Simulation summary

crystal & symmetry & functional & net spin moment [μB per atom] \\
\hline
La2FeIr3P4 & P-4m2 & r²SCAN & 0.00 \\
MnGa2S4 & P-42m & r²SCAN & 0.00 \\
Co2Pt2O7 & Fd-3m & r2SCAN+U & 0.36 \\
Co2Ni8Pd & C2/m & r²SCAN & 0.90 \\
NbFeSi & P21/m & r²SCAN & 0.00 \\
KCe(NH2)4 & C2/c & r²SCAN & 0.07 \\
Ca2PuBr6 & R-3 & r2SCAN+rVV10 & 0.67 \\
Y3FeIn2Al3 & P-62m & r²SCAN & 0.00 \\
Na3ReCl7 & Cm & r2SCAN+rVV10 & 0.00 \\
CaGeIrO5 & C2/c & r²SCAN & 0.00 \\
ZrNiGe2 & P4/nmm & r²SCAN & 0.15 \\
Sr4Zn3Al & Pmm2 & r²SCAN & 0.09 \\